{"compound": "ScNb2Si2", "space_group": "P4/mbm", "method": "DFT (r2SCAN)", "formation energy [eV per atom]": -0.77}
{"compound": "TbNbO4", "space_group": "C2/c", "method": "DFT (r2SCAN)", "remark": "doubtful: it includes the strain energy of another functional's geometry", "formation energy [eV per atom]": -3.50}
{"compound": "Ti2NbPd8", "space_group": "C2/m", "method": "MACE-MPA-0 (machine-learned potential)", "formation energy [eV per atom]": -0.52}
{"compound": "LaRh2P2", "space_group": "I4/mmm", "method": "PET-OMAD-S (machine-learned potential)", "formation energy [eV per atom]": -1.18}
{"compound": "ordered Ti3Mo1.5W0.5Rh", "space_group": "I4mm", "method": "PET-OMat-S (machine-learned potential)", "formation energy [eV per atom]": -0.32}
{"compound": "KNa2Au3As2", "space_group": "R-3m", "method": "PBEsol+D3(BJ)", "remark": "doubtful: it includes the strain energy of another functional's geometry", "formation energy [eV per atom]": -0.36}
{"compound": "HfPt2S6", "space_group": "R-3", "system": "sheet, 1 layer", "method": "DFT-LDA", "remark": "doubtful: it includes the strain energy of another functional's geometry", "formation energy [eV per atom]": -0.80}
{"compound": "CuC4NH3I", "space_group": "P-1", "system": "sheet, 1 layer", "method": "mBEEF", "remark": "doubtful: it includes the strain energy of another functional's geometry", "formation energy [eV per atom]": -0.08}